Y0.875La0.125VO3 (space group Pnma, #62), randomly mixed alloy | r²SCAN+U | mean atomic volume: 11.4 A^3/atom
Al0.875Mo0.125P (space group F-43m), random alloy | r²SCAN | mean atomic volume: 20.6 A^3/atom
Fe1 Mn1 Y2 (space group R3m, #160) | r²SCAN+rVV10 | mean atomic volume: 23.7 A^3/atom
Cl10 Mn1 W2 (space group C2/c, #15) | r²SCAN+U+rVV10 | mean atomic volume: 24.8 A^3/atom
CdSi0.75Ge0.25As2 (space group I-42d, #122), randomly mixed alloy | r²SCAN+rVV10 | mean atomic volume: 24.0 A^3/atom
ZnGe0.125Sn0.875P2 (space group I-42d, #122), randomly mixed alloy | r²SCAN | mean atomic volume: 22.3 A^3/atom
LuCr0.25Ni0.75O3 (space group P21/c, #14), randomly mixed alloy | r²SCAN+U | mean atomic volume: 10.5 A^3/atom
Sr3Al2SnSi (space group Immm, #71), randomly mixed alloy | r²SCAN | mean atomic volume: 29.9 A^3/atom
Pt0.746Co0.254 (space group Fm-3m, #225), randomly mixed alloy | r²SCAN | mean atomic volume: 14.4 A^3/atom
Sn0.359Mo0.641S2 (space group R3m, #160), randomly mixed alloy | r²SCAN+rVV10 | mean atomic volume: 19.9 A^3/atom
CaNiCoGe2 (space group I4/mmm), random alloy | r²SCAN | mean atomic volume: 16.3 A^3/atom
Y5Nb2O12 (space group C2/m) | r²SCAN | mean atomic volume: 13.4 A^3/atom